Calculated properties

compound	space group	functional	result
Mo₅Mn	Cmmm, #65	r²SCAN	field gradient Vzz (Mn) 0.07 ×10²¹ V/m²; field gradient's asymmetry (Mn) 0.72; quadrupole coupling size (Mn) 0.577 MHz; highest NQR line (Mn) 0.160 MHz
LaNb₄O₆	P4/mmm, #123	r²SCAN	field gradient Vzz (La) 0.58 ×10²¹ V/m²; field gradient's asymmetry (La) 0.00; quadrupole coupling size (La) 2.88 MHz; highest NQR line (La) 0.618 MHz
Ca₂Rh₂Sn	Immm, #71	r²SCAN	field gradient Vzz (Ca) -2.73 ×10²¹ V/m²; field gradient's asymmetry (Ca) 0.46; quadrupole coupling size (Ca) 2.69 MHz; highest NQR line (Ca) 0.564 MHz; field gradient Vzz (Rh) -9.48 ×10²¹ V/m²; field gradient's asymmetry (Rh) 0.24
VPN₃	Amm2, #38	r²SCAN	field gradient Vzz (V) 9.48 ×10²¹ V/m²; field gradient's asymmetry (V) 0.30; quadrupole coupling size (V) 11.9 MHz; highest NQR line (V) 2.53 MHz; field gradient Vzz (P) -3.92 ×10²¹ V/m²; field gradient's asymmetry (P) 0.41
BaLuFe₄O₇	P2₁, #4	r2SCAN+U	field gradient Vzz (Ba) -7.47 ×10²¹ V/m²; field gradient's asymmetry (Ba) 0.37; quadrupole coupling size (Ba) 42.6 MHz; highest NQR line (Ba) 21.8 MHz; field gradient Vzz (Lu) 5.22 ×10²¹ V/m²; field gradient's asymmetry (Lu) 0.47
Ce₂Br₅F₂	Cmmm, #65	r2SCAN+U	field gradient Vzz (F) 4.15 ×10²¹ V/m²; field gradient's asymmetry (F) 0.01
TiSnO4	I-4m2	r²SCAN	field gradient Vzz (Ti) -0.51 ×10²¹ V/m²; field gradient's asymmetry (Ti) 0.00; quadrupole coupling size (Ti) 3.06 MHz; highest NQR line (Ti) 0.657 MHz; field gradient Vzz (Sn) 5.69 ×10²¹ V/m²; field gradient's asymmetry (Sn) 0.00
Sc5CSe2	Pbam	r²SCAN	field gradient Vzz (C) 0.40 ×10²¹ V/m²; field gradient's asymmetry (C) 0.14; field gradient Vzz (Se) -7.43 ×10²¹ V/m²; field gradient's asymmetry (Se) 0.71
NiPdAl₂	P4/mmm, #123	r²SCAN	field gradient Vzz (Ni) -0.36 ×10²¹ V/m²; field gradient's asymmetry (Ni) 0.00; quadrupole coupling size (Ni) 1.43 MHz; highest NQR line (Ni) 0.714 MHz; field gradient Vzz (Pd) 1.53 ×10²¹ V/m²; field gradient's asymmetry (Pd) 0.00
A-site-ordered perovskite SmCu₃Mn₄O₁₂	-	r2SCAN+U	field gradient Vzz (Sm) 0.00 ×10²¹ V/m²; field gradient Vzz (Cu) -9.71 ×10²¹ V/m²; field gradient's asymmetry (Cu) 0.23; quadrupole coupling size (Cu) 51.7 MHz; highest NQR line (Cu) 26.1 MHz; field gradient Vzz (Mn) -1.10 ×10²¹ V/m²
Ca2AgCoN2	Pmmm	r²SCAN	field gradient Vzz (Co) -1.77 ×10²¹ V/m²; field gradient's asymmetry (Co) 0.89; quadrupole coupling size (Co) 17.9 MHz; highest NQR line (Co) 3.51 MHz
Rh₂NiSb	I4/mmm, #139	r²SCAN	field gradient Vzz (Sb) -5.86 ×10²¹ V/m²; field gradient's asymmetry (Sb) 0.38; quadrupole coupling size (Sb) 77.0 MHz; highest NQR line (Sb) 22.5 MHz
YZrRhIr	P4mm, #99	r²SCAN	field gradient Vzz (Y) -4.73 ×10²¹ V/m²; field gradient's asymmetry (Y) 0.00; field gradient Vzz (Zr) 0.36 ×10²¹ V/m²; field gradient's asymmetry (Zr) 0.00; quadrupole coupling size (Zr) 1.52 MHz; highest NQR line (Zr) 0.457 MHz
NaBN₂H₆ (sodium hydrazinidoborane)	P2₁/c, #14	r²SCAN	field gradient Vzz (Na) -2.36 ×10²¹ V/m²; field gradient's asymmetry (Na) 0.45; quadrupole coupling size (Na) 5.93 MHz; highest NQR line (Na) 3.06 MHz; field gradient Vzz (B) 0.31 ×10²¹ V/m²; field gradient's asymmetry (B) 0.33
HfNiP	Pnma, #62	r²SCAN	field gradient Vzz (Hf) 6.16 ×10²¹ V/m²; field gradient's asymmetry (Hf) 0.06; quadrupole coupling size (Hf) 502 MHz; highest NQR line (Hf) 107 MHz; field gradient Vzz (Ni) 2.01 ×10²¹ V/m²; field gradient's asymmetry (Ni) 0.08
NaNpTiO6	P-31c	r²SCAN	field gradient Vzz (Ti) 1.14 ×10²¹ V/m²; field gradient's asymmetry (Ti) 0.00; quadrupole coupling size (Ti) 6.83 MHz; highest NQR line (Ti) 1.46 MHz; field gradient Vzz (O) 2.57 ×10²¹ V/m²; field gradient's asymmetry (O) 0.43